Computed values

At the r2SCAN with spin–orbit coupling level, C10H12AgN5O3 (C2/c) shows a valence-band spin splitting Δ$_v$ of 0.00 meV, a VB spin-splitting coefficient α of 0.00 eV Å, a conduction-band spin splitting Δ$_c$ of 0.00 meV and a conduction band spin splitting parameter α$_c$ of 0.00 eV Å.
At the r2SCAN with spin–orbit coupling level, C14H13BrClN3O3 (P-1) shows a valence-band spin splitting Δ$_v$ of 0.00 meV, a VB spin-splitting coefficient α of 0.00 eV Å, a conduction-band spin splitting Δ$_c$ of 0.00 meV and a conduction band spin splitting parameter α$_c$ of 0.00 eV Å.
At the r2SCAN with spin–orbit coupling level, Ag$_2$InF$_5$ (Pnma, orthorhombic) shows a valence-band spin splitting Δ$_v$ of 0.00 meV, a VB spin-splitting coefficient α of 0.00 eV Å, a conduction-band spin splitting Δ$_c$ of 0.00 meV and a conduction band spin splitting parameter α$_c$ of 0.00 eV Å.
According to r2SCAN with spin–orbit coupling, TlBeGaBr$_4$ (P2$_1$/m, monoclinic) has a valence-band spin splitting Δ$_v$ of 0.00 meV, a VB spin-splitting coefficient α of 0.00 eV Å, a conduction-band spin splitting Δ$_c$ of 0.00 meV and a conduction band spin splitting parameter α$_c$ of 0.00 eV Å.
According to r2SCAN with spin–orbit coupling, C12H14CdCl2N2 (P21/c) has a valence-band spin splitting Δ$_v$ of 0.00 meV, a VB spin-splitting coefficient α of 0.00 eV Å, a conduction-band spin splitting Δ$_c$ of 0.00 meV and a conduction band spin splitting parameter α$_c$ of 0.00 eV Å.
According to r2SCAN with spin–orbit coupling, C$_{14}$H$_{12}$O$_3$ (P$\bar{1}$, triclinic) has a valence-band spin splitting Δ$_v$ of 0.00 meV, a VB spin-splitting coefficient α of 0.00 eV Å, a conduction-band spin splitting Δ$_c$ of 0.00 meV and a conduction band spin splitting parameter α$_c$ of 0.00 eV Å.
According to r2SCAN with spin–orbit coupling, RbNa$_5$Be$_8$O$_{11}$ (P$\bar{1}$, triclinic) has a valence-band spin splitting Δ$_v$ of 0.00 meV, a VB spin-splitting coefficient α of 0.00 eV Å, a conduction-band spin splitting Δ$_c$ of 0.00 meV and a conduction band spin splitting parameter α$_c$ of 0.00 eV Å.
At the r2SCAN with spin–orbit coupling level, C$_{12}$H$_{15}$Br$_3$ (P$\bar{1}$, triclinic) shows a valence-band spin splitting Δ$_v$ of 0.00 meV, a VB spin-splitting coefficient α of 0.00 eV Å, a conduction-band spin splitting Δ$_c$ of 0.00 meV and a conduction band spin splitting parameter α$_c$ of 0.00 eV Å.
According to r2SCAN with spin–orbit coupling, Na$_2$Ru(NO)(NO$_2$)$_4$(OH)·2H$_2$O (C2/m, monoclinic) has a valence-band spin splitting Δ$_v$ of 0.00 meV, a VB spin-splitting coefficient α of 0.00 eV Å, a conduction-band spin splitting Δ$_c$ of 0.00 meV and a conduction band spin splitting parameter α$_c$ of 0.00 eV Å.
At the r2SCAN with spin–orbit coupling level, C7H6O4 (P-1) shows a valence-band spin splitting Δ$_v$ of 0.00 meV, a VB spin-splitting coefficient α of 0.00 eV Å, a conduction-band spin splitting Δ$_c$ of 0.00 meV and a conduction band spin splitting parameter α$_c$ of 0.00 eV Å.
According to r2SCAN with spin–orbit coupling, Na$_3$YSc$_2$Te$_6$ (C2/m, monoclinic) has a valence-band spin splitting Δ$_v$ of 0.00 meV, a VB spin-splitting coefficient α of 0.00 eV Å, a conduction-band spin splitting Δ$_c$ of 0.00 meV and a conduction band spin splitting parameter α$_c$ of 0.00 eV Å.
According to r2SCAN with spin–orbit coupling, TlLaCr2O8 (P4/nnc) has a valence-band spin splitting Δ$_v$ of 0.00 meV, a VB spin-splitting coefficient α of 0.00 eV Å, a conduction-band spin splitting Δ$_c$ of 0.00 meV and a conduction band spin splitting parameter α$_c$ of 0.00 eV Å.